Simulation summary

[RPA@r2SCAN] VMoB2 [Pmc21]: energy of mixing from VB and MoB in the Pnma structure = -22.30 meV/atom